[DFT (PBEsol)] platinum cluster (n = 6) on a bare RuO₂(110) substrate, most stable three-dimensional or standing geometry (remark: the slab's magnetism may be an artefact): shortest Pt-Pt bond length in the cluster = 2.55 angstrom, nearest-neighbor distance to a surface O atom = 1.97 angstrom, cluster net charge from Bader analysis = 0.88 e, Σm_Hirshfeld over the cluster atoms (spin only) = 0.0 μ_B, cluster–support adhesion energy, E_adh (gas-phase cluster fixed in the adsorbed geometry as reference, positive for binding) = 9.94 eV